Computed values

According to the RPA on a second structure type (on r²SCAN's orbitals), LiPtBi [F4̄3m] has a relative energy ΔE of the PbFCl structure type (RPA) of -27 meV atom⁻¹. According to HISS, SrCa(O2)2 [C2/m] has a HISS-predicted energy gap of 5.80 eV and a computed E_g^dir − E_g (HISS) of 0.00 eV. When CrSi (P213) is measured, the band gap is 0 eV (metallic, no gap). At the r²SCAN+DMFT at 600 K with a fixed double counting, paramagnetic level, B20 CrSi shows a charge gap of the paramagnetic DMFT solution of 0.0 eV and a DMFT local moment μ_loc (instantaneous) of 2.022 μ_B. According to r²SCAN+U, Cu₅V₂O₁₀ [P1̄] (remark: the magnetic order is undecided) has a magnetic moment of 0.00 Bohr magnetons per atom. At the OFR2 level, Ni₃Zn [I4/mmm] shows a maximum local moment m_max of 0.56 μ_B, a saturation magnetic polarisation J_s of 0.34 T, a spin polarization ratio at the Fermi energy (absolute value) of 69 % and an energy of the lowest non-ferromagnetic order relative to the ferromagnetic state of 18 meV per magnetic atom. According to r²SCAN+DMFT at 600 K with a fixed double counting, Fe₃Pb₂ [R3̄m] has a smaller of the magnetic-ion shares of the valence and conduction band edge states in DMFT, taken as 0 when no gap exists or a wide band sets it of 0.00 %. In experiments on ThFe3 (R-3m), the saturation moment per atom is 1.03 μB (PuNi3 type, 0 K). According to r²SCAN, PuNi3-type ThFe₃ has a magnetic moment of 1.63 Bohr magnetons per atom. At the r²SCAN level, TlSe-type TlInS₂ shows a bulk elastic modulus of 28 GPa. According to r²SCAN, the (213) face of PbZrO₄ [I4₁/a] has a specific surface energy of 1.12 J/m2. At the r²SCAN level, LaZnAl₃ [I4mm] shows a formation energy from the elements of -0.47 eV/atom. Experiment gives Sb2S3 (Pnma) an electronic permittivity of 7.2 (in the basal plane, 320 K, infrared reflectance). At the r²SCAN level, stibnite Sb₂S₃ shows an optical dielectric constant of 11.17. According to r²SCAN+DMFT at 600 K with a fixed double counting, paramagnetic, Ti₆C₅ [C2/m] has a charge gap of the paramagnetic DMFT solution of 0.0 eV, an effective mass enhancement from dynamical mean-field theory of 1.10, a γ_DMFT per f.u. of 7.0 mJ/(mol K²), a largest equal-time local moment ⟨m_z²⟩^(1/2) from dynamical mean-field theory (DMFT) of 1.50 μ_B and a largest long-lived local moment along one axis in paramagnetic DMFT of 0.05 μ_B. According to r²SCAN, the (101̄1) face of PdRhO₂ delafossite has a workfunction of 5.63 eV. At the r²SCAN level, Ti₅Mn₄Cu [P4/mmm] shows a formation energy from the elements of -0.12 eV/atom. In the lab, Fe3B (amorphous) shows a Young's modulus of 178 GPa. According to r²SCAN, orthorhombic Fe₃B [Pnma] has a rigidity modulus of 107 GPa and a Young modulus of 274 GPa. At the r²SCAN level, the (310) face of A15 Mo₃Ge [Pm3̄n] shows a workfunction of 4.35 eV. At the r²SCAN level, CaRh6Si3As [P-6m2] shows a V/N of 14.7 Å3/atom. According to r²SCAN, ordered Sr₀.₅Ca₀.₅SnO₃ [P4/mmm] has a theoretical density of 5.81 g/cm^3, a formation energy ΔE_cp relative to the most competing phases of 106 meV atom⁻¹ and a cohesive energy per atom of 5.10 eV/atom. At the r²SCAN+rVV10 level, the (112) surface of ZrTaP [Pnma] shows a specific surface energy of 2.51 J/m2. In the lab, Mn23C6 (Fm-3m) shows a density of 7.53 g/cm³ (X-ray density). According to r²SCAN, Mn₂₃C₆ [Fm3̄m] has a theoretical density of 7.34 g/cm^3, a formation energy ΔE_cp relative to the most competing phases of 94 meV atom⁻¹, a cohesive energy per atom of 4.12 eV/atom and a N(E_F) of 0.38 per eV per atom. According to r²SCAN, La₂Co₁₇ [R3̄m] has a V/N of 13.2 Å3/atom. According to r²SCAN+rVV10, RbTlGeS₃ [C2/m] has a bulk elastic modulus of 20 GPa. According to r²SCAN+U, Ca₂MnTaO₆ [P2₁/m] has a magnetic moment of 0.00 Bohr magnetons per atom. At the r²SCAN level, MgTiN₂ [I4₁/amd] shows a bulk elastic modulus of 230 GPa. At the r²SCAN+rVV10 level, half-Heusler ZrRhSb shows a rigidity modulus of 71 GPa and a Young modulus of 183 GPa. At the AFQMC on cohesion (against r²SCAN) level, SrZn₂O₃ [Immm] shows a ΔE_coh (AFQMC − DFT) of -0.04 eV/atom. According to r²SCAN+U, CuZnW₂O₈ [P1] has a magnetic moment of 0.00 Bohr magnetons per atom. According to UppASD on a fit to orders in HSE06, NaFe₃O₅ [Pnnm] has a Néel point adopted for the spin-dynamics calculation of 487 K, a maximum spin-wave frequency at room temperature of 18.7 THz and a linewidth of the highest-frequency magnons at room temperature of 3.7 THz. According to r²SCAN, the (101) face of TmNiSn [Pnma] (no spin) has a specific surface energy of 1.21 J/m2. At the PBEsol level, the (331) face of D03 Fe₃Ga shows a workfunction of 4.50 eV. According to r²SCAN, BeCdGe₂As₄ [I4̄] has a magnetic moment of 0.00 Bohr magnetons per atom. At the r²SCAN+U level, BaSrMgWO₆ [F4̄3m] shows a formation energy from the elements of -3.00 eV/atom.